Calculated properties

Crystal, Space group, Method, Remark, Enthalpy of mixing ΔH_mix from the Pm3̄m end members Ba₃SnO and Sr₃SnO [meV/atom]
Ba₂OSnSr, #123, MS0, doubtful: the cell and its end members may not have kept one structure, 19.75